First-principles data

| Formula | System | Functional | Remark | Result |
|---|---|---|---|---|
| P substituting for Si at the coincidence interface of C54 TiSi2(001) with Ti-terminated TiN(111) | one solute atom per 1.38 nm², matched at 7:19 surface cells, rotated by 4.2°, TiN strained by -3.1% and -3.6%, with a the shortest axis and c the longest | GGA-PBEsol | the same calculation in r2SCAN missed its lab check; an idealized interface, with no sites tried inside the TiN; the host has moments that may be an artifact; the interface was relaxed in a higher electronic state; the conductor would break within itself first | Rice-Wang change in the work of separation per solute atom (negative if embrittling) (solute on the TiSi2 fracture surface) 0.42 eV |
| Ga in the symmetric tilt Σ3(112)/[1-10] GB of fcc Cu | 1 solute atom per 0.63 nm² | RPBE | only its sign in r2SCAN was checked against measurements | Rice-Wang change in the work of separation per solute atom (negative if embrittling) (solute left where the cleavage finds it) -0.31 eV |
| F at the Ru(0001)/β-Si3N4(0001) coincidence interface | one solute per 1.58 nm² of interface, lattice-matched at 25:3 surface cells with a 30° twist, mismatch strain of 2.6% and 2.6% taken up by Si3N4 | GGA-PBEsol | the same calculation in r2SCAN missed its lab check; an idealized interface, with no sites tried inside the Si3N4; the fracture surfaces are metastable; includes a transfer of charge that parted faces wouldn't have | Rice-Wang change in the work of separation per solute atom (negative if embrittling) (solute on the Si3N4 fracture surface) -2.62 eV |
| Ni segregant at the N-terminated Ir(111)/TiN(111) coincidence interface | one solute per 1.02 nm² of interface, lattice-matched at 16:13 surface cells with a 13.9° twist, mismatch strain of 0.8% and 0.8% taken up by TiN | r²SCAN | this method missed its lab check; an idealized interface, with no sites tried inside the TiN | Rice-Wang change in the work of separation per solute atom (negative if embrittling) (solute on the TiN fracture surface) 0.66 eV; change in the work of separation per area (solute on the TiN fracture surface) 0.10 J/m² |
| Pd in place of Cu at the Σ = 5 (310) symmetric tilt grain boundary (tilt axis [001]) in θ-CuAl2 | 1 solute atom per 0.91 nm² | RPBE | not checked against measurements | Rice-Wang change in the work of separation per solute atom (negative if embrittling) (solute left where the cleavage finds it) 0.17 eV |
| Zn at the Σ5 (001) twist GB in fcc Ir | 1 solute atom per 0.74 nm² | r²SCAN | only its sign was checked against measurements | Rice-Wang change in the work of separation per solute atom (negative if embrittling) (solute at its most stable site on either fracture surface) -0.86 eV; change in the work of separation per area (solute at its most stable site on either fracture surface) -0.19 J/m² |
| S solute at the Σ5(210)[001] STGB in bcc W | 1 solute atom per 0.90 nm² | RPBE | only its sign in r2SCAN was checked against measurements | Rice-Wang change in the work of separation per solute atom (negative if embrittling) (solute at its most stable site on either fracture surface) -2.49 eV |
| gallium at the coincidence-lattice interface of copper (111) with the nitrogen-terminated (0001) face of WC-type TaN | one solute per 0.66 nm² of interface, lattice-matched at 4:3 surface cells with a 30° twist, mismatch strain of -0.6% and -0.6% taken up by TaN | GGA-PBEsol | the same calculation in r2SCAN missed its lab check; an idealized interface, with no sites tried inside the TaN; the fracture surfaces are metastable | Rice-Wang change in the work of separation per solute atom (negative if embrittling) (solute on the Cu fracture surface) -0.42 eV |
| H interstitial at the Al-terminated θ-CuAl2(001)–N-terminated WC-type TaN(0001) coincidence interphase boundary | one solute per 1.08 nm² of interface, lattice-matched at 3:15 surface cells with a 15° twist, mismatch strain of 0.1% and -3.7% taken up by TaN | r²SCAN | this method missed its lab check; an idealized interface, with no sites tried inside the TaN; the fracture surfaces are metastable; the conductor would break within itself first | Rice-Wang change in the work of separation per solute atom (negative if embrittling) (solute on the CuAl2 fracture surface) -0.23 eV; change in the work of separation per area (solute on the CuAl2 fracture surface) -0.03 J/m² |
| platinum at the Σ7 (21-30)[0001] symmetric tilt grain boundary in hcp ruthenium | 1 solute atom per 0.61 nm² | RPBE | only its sign in r2SCAN was checked against measurements; the host has moments that may be an artifact | Rice-Wang change in the work of separation per solute atom (negative if embrittling) (solute at its most stable site on either fracture surface) -0.51 eV |
| H_i at the Σ5 (310)[001] STGB of CsCl-type IrAl | 1 solute atom per 0.85 nm² | r²SCAN | not checked against measurements; on the faces it's nearly two separate defects | Rice-Wang change in the work of separation per solute atom (negative if embrittling) (solute at its most stable site on either fracture surface) -1.05 eV; change in the work of separation per area (solute at its most stable site on either fracture surface) -0.20 J/m² |
| Ru substituting for Ti at the coincidence interface of C54 TiSi2(001) with Ta-terminated WC-type TaN(0001) | solute density one per 1.38 nm², 7:19 coincidence cell, 4.2° rotation, TaN strained by -1.2% and -1.8%, cell setting with a shortest and c longest | GGA-PBEsol | the same calculation in r2SCAN missed its lab check; an idealized interface, with no sites tried inside the TaN; the conductor would break within itself first | Rice-Wang change in the work of separation per solute atom (negative if embrittling) (solute on the TiSi2 fracture surface) -0.09 eV |